AlAsO4 in P3121, +1% biaxial strain in the (0001) plane / PBE+D3(BJ) / theoretical smallest direct gap 3.818 eV
ordered MgSn0.5Si0.5O3 in R3, rhombohedral / PBEsol / theoretical smallest direct gap 3.606 eV